Calculated properties

According to r2SCAN+rVV10, Fm-3m AcH2(111) on Fm-3m LiCl(100) (remark: this method failed a lab check: work of separation) has a work of separation of 0.518 J/m². At the r2SCAN+rVV10 level, Ti<sub>3</sub>Al(0001) deposited on MgBr<sub>2</sub>(0001) shows a shortest distance across of 3.33 Å and an interface dipole of 1.04 eV. At the r2SCAN+rVV10 level, Al(111) deposited on NiTiO<sub>3</sub>(0001) (remark: this method failed a lab check: work of separation) shows a work of separation of 3.69 J/m². At the r2SCAN level, the Si(100)/PtGe interface shows an interface energy of 0.319 J/m². According to r2SCAN, Ta<sub>4</sub>Co<sub>5</sub>Si<sub>3</sub> (space group Amm2) has a volume of 12.6 Å³ per atom. At the r2SCAN+rVV10 level, Co<sub>2</sub>MnGe(100) deposited on orthorhombic SrZrO<sub>3</sub>(010) (remark: this method failed a lab check: work of separation) shows a work of separation of 2.56 J/m². According to r2SCAN+rVV10, Ca<sub>3</sub>Ti<sub>2</sub>O<sub>7</sub>(100) deposited on BaO<sub>2</sub>(001) has a work of separation of 1.39 J/m², a shortest distance across of 2.25 Å and an interface dipole of -0.430 eV. According to r2SCAN+rVV10 with HSE06 band edges, BiBrTe on HfNBr (remark: this method failed a lab check: barrier for holes) has a hole barrier from the lower sheet into the upper of -1.09 eV. At the r2SCAN level, the Si(100)/RhSi interface shows an interface energy of 1.37 J/m². According to r2SCAN+rVV10, Mg<sub>2</sub>SiO<sub>4</sub>(100) deposited on Cu<sub>2</sub>ZnSiS<sub>4</sub>(010), coincidence cell 2 has a work of separation of 0.521 J/m², a shortest distance across of 2.09 Å and an interface dipole of -0.183 eV. According to an optimally tuned hybrid (PBE-based), TlInTeO<sub>6</sub> (space group P321) has a tuned share of exact exchange at short range of 22.8 % and a spread of the Wannier function that it's tuned on of 0.93 Å². According to r2SCAN+rVV10, Bi(01-12) deposited on CdO(100) (remark: this method failed a lab check: work of separation) has a work of separation of 0.739 J/m².